Computed values

crystal; symmetry; system; theory; result
orthorhombic Nb3Fe3Ni3InGa2; Imm2; -; HSE06; volume 13.9 Å³/atom
triclinic Zn4SeS3F4; P1; -; r2SCAN; formation energy -1.47 eV/atom
KTl2AlF6; Fm-3m; -; BLYP; calculated band gap 4.67 eV
orthorhombic Ba3SrHf4O12; Amm2; ε_biax = +3.6% in the (001) plane; PBEsol; "energy relative to the unstrained cell 33.16 meV/atom; mean in-plane stress, positive in tension 10.13 GPa"